Calculated properties

Compound & Space group & Case & Theory & Result \\
\hline
θ-Al2Cu (100) & - & 9.1 Å film & DFT (PBE) & E_surf 1.33 J/m2 \\
GeS & - & atomically thin sheet & r2SCAN meta-GGA & maximum zone-centre vibrational frequency of the computational cell 354.9 cm-1 \\
RbYCdAs2 & Cmc21 & - & HSE06@PBE & computed bandgap energy 1.42 eV \\
Mg3Cu3Ag2 & C222, No. 21 & - & DFT-LDA & ΔHf -0.07 eV/atom \\
Na2FeO4 & Cmcm, No. 63 & substitutional magnesium on the sodium site (6-fold site), 8.33% Mg & DFT (PBE) & length of lattice vector a 5.802 angstrom; unit cell dimension b 9.219 angstrom; lattice parameter c 7.167 angstrom; average bond length at the dopant site (6 nearest neighbors) 2.140 angstrom; change in cell volume per atom -3.661 % \\
AlFe & Pm-3m & (110) surface, 6.0 Å film & MEAM (force field) & E_surf 1.66 J/m2 \\
rutile SnO2 (001) & - & 9.7 Å film & DFT (PBE) & E_surf 1.76 J/m2 \\
ordered Zn0.5Cd0.5O & P4/mmm, No. 123 & - & DFT (PBEsol) & mean atomic volume 11.5 Å³/atom \\
ordered Ga0.5Al0.5N (100) & Pmn2_1, No. 31 & 9.4 Å film & GLLB-SC & computed Eg (direct) 4.585 eV \\
ReSTe (001) & F-43m, No. 216 & 10.0 Å film & PET-MAD-S 1.6 (machine-learned potential) & E_surf 0.59 J/m2 \\
WMoN (110) & I4_1md, No. 109 & 6.0 Å film & DFT (PBE) & DOS near EF (about ±0.2 eV) 0.814 states/eV per atom \\
InAl2N3 & P3m1, No. 156 & substitutional tin on the indium site, 25% Sn & DFT (PBE) & computed largest spacing between adjacent energy levels near the Fermi level 1.097 eV; computed HOMO-LUMO gap 0.000 eV \\